Formula & Space group & System & Theory & Result \\
\hline
wurtzite ZnO & P6_3mc & Sn-Si pair (SnZn–SiZn), charge +2, Cs symmetry, atom: the defect's Si, with 4 O as neighbours & r2SCAN & single-atom spring constant k_max along the stiffest direction with all other atoms clamped 42.7 eV/Å²; intermediate principal value of the onsite force-constant tensor Φ_ii (all other atoms clamped) 40.6 eV/Å²; on-site IFC (softest axis, other atoms fixed) 36.8 eV/Å² \\
c-In2O3 & - & S incorporated on the O sublattice (SO), charge 0, C1 symmetry, atom: the defect's S, with 4 In and 2 O as neighbours & r2SCAN & single-atom spring constant k_max along the stiffest direction with all other atoms clamped 23.7 eV/Å²; intermediate principal value of the onsite force-constant tensor Φ_ii (all other atoms clamped) 11.3 eV/Å²; on-site IFC (softest axis, other atoms fixed) 9.33 eV/Å² \\
rhombohedral LaAlO3 & R-3c & H interstitial (H(i)), charge -1, Ci symmetry, atom: the defect's H, with 2 La and 4 O as neighbours & r2SCAN & single-atom spring constant k_max along the stiffest direction with all other atoms clamped 15.5 eV/Å²; intermediate principal value of the onsite force-constant tensor Φ_ii (all other atoms clamped) 4.31 eV/Å²; on-site IFC (softest axis, other atoms fixed) 4.11 eV/Å²; decrease in harmonic zero-point energy on replacing hydrogen with deuterium 74 meV \\
4H-SiC & - & Ti-Si pair (TiSi–SiC), 4H polytype, charge 0, C3v symmetry, atom: the defect's Si, with 3 Si and 1 Ti as neighbours & r2SCAN & single-atom spring constant k_max along the stiffest direction with all other atoms clamped 23.2 eV/Å²; intermediate principal value of the onsite force-constant tensor Φ_ii (all other atoms clamped) 23.0 eV/Å²; on-site IFC (softest axis, other atoms fixed) 22.8 eV/Å² \\
zincblende AlAs & F-43m & C incorporated on the As sublattice (CAs), charge -1, Td symmetry, atom: the defect's C, with 4 Al as neighbours & r2SCAN & single-atom spring constant k_max along the stiffest direction with all other atoms clamped 14.2 eV/Å²; intermediate principal value of the onsite force-constant tensor Φ_ii (all other atoms clamped) 14.2 eV/Å²; on-site IFC (softest axis, other atoms fixed) 14.2 eV/Å² \\
wurtzite GaN & P6_3mc & Be interstitial (Be(i)), charge +2, C3v symmetry, atom: the defect's Be, with 3 N and 6 Ga as neighbours & r2SCAN & single-atom spring constant k_max along the stiffest direction with all other atoms clamped 17.5 eV/Å²; intermediate principal value of the onsite force-constant tensor Φ_ii (all other atoms clamped) 17.2 eV/Å²; on-site IFC (softest axis, other atoms fixed) 8.12 eV/Å² \\
α-Al2O3 & - & N-Ga pair (NO–GaAl), charge +3, C1 symmetry, atom: the defect's N, with 2 O and 3 Al as neighbours & r2SCAN & single-atom spring constant k_max along the stiffest direction with all other atoms clamped 29.3 eV/Å²; intermediate principal value of the onsite force-constant tensor Φ_ii (all other atoms clamped) 19.5 eV/Å²; on-site IFC (softest axis, other atoms fixed) 17.7 eV/Å² \\
CaF2 & Fm-3m & O on F's site next to O on F's site, charge 0, D2h symmetry, atom: the other of the defect's two O, with 1 O and 4 Ca as neighbours & r2SCAN & single-atom spring constant k_max along the stiffest direction with all other atoms clamped 19.7 eV/Å²; intermediate principal value of the onsite force-constant tensor Φ_ii (all other atoms clamped) 11.3 eV/Å²; on-site IFC (softest axis, other atoms fixed) 3.03 eV/Å² \\